DFT results

## magnesium germanium phosphide (I-42d, tetragonal), temperature: 600, bands: hse06, doping: 19
Boltzmann transport at a constant relaxation time (r²SCAN's bands fitted to HSE06's, with spin-orbit coupling) results
thermopower at 600 K for 10¹⁹ cm⁻³ hole doping within the constant scattering time approximation: 396 μV/K
conductivity mass of holes (p = 10¹⁹ cm⁻³, T = 600 K): 0.62 m₀
Fermi surface complexity factor at a hole concentration of 10¹⁹ cm⁻³ and 600 K: 2.3
maximum p-type power factor at 600 K (τ = 10 fs): 38.9 μW/(cm K²)
best-axis power factor S²σ at optimal hole doping at 600 K for a relaxation time of 10 fs: 42.6 μW/(cm K²)
best-to-worst-axis S²σ ratio at 600 K, at the hole concentration that maximizes the best-axis S²σ: 1.2

## CuAlTe2 (I-42d), temperature: 600, bands: hse06, doping: 19
Boltzmann transport at a constant relaxation time (r²SCAN's bands fitted to HSE06's, with spin-orbit coupling) results
thermopower at 600 K for 10¹⁹ cm⁻³ hole doping within the constant scattering time approximation: 361 μV/K
conductivity mass of holes (p = 10¹⁹ cm⁻³, T = 600 K): 0.54 m₀
Fermi surface complexity factor at a hole concentration of 10¹⁹ cm⁻³ and 600 K: 1.9
maximum p-type power factor at 600 K (τ = 10 fs): 18.8 μW/(cm K²)
best-axis power factor S²σ at optimal hole doping at 600 K for a relaxation time of 10 fs: 19.1 μW/(cm K²)
best-to-worst-axis S²σ ratio at 600 K, at the hole concentration that maximizes the best-axis S²σ: 1.0

## Au3Lu3Sb4 (I-43d, cubic), temperature: 600, bands: hse06, doping: 19
Boltzmann transport at a constant relaxation time (r²SCAN's bands fitted to HSE06's, without spin-orbit coupling) results
thermopower at 600 K for 10¹⁹ cm⁻³ hole doping within the constant scattering time approximation: 523 μV/K
conductivity mass of holes (p = 10¹⁹ cm⁻³, T = 600 K): 0.88 m₀
Fermi surface complexity factor at a hole concentration of 10¹⁹ cm⁻³ and 600 K: 6.0
maximum p-type power factor at 600 K (τ = 10 fs): 54.5 μW/(cm K²)
best-axis power factor S²σ at optimal hole doping at 600 K for a relaxation time of 10 fs: 54.5 μW/(cm K²)
best-to-worst-axis S²σ ratio at 600 K, at the hole concentration that maximizes the best-axis S²σ: 1.0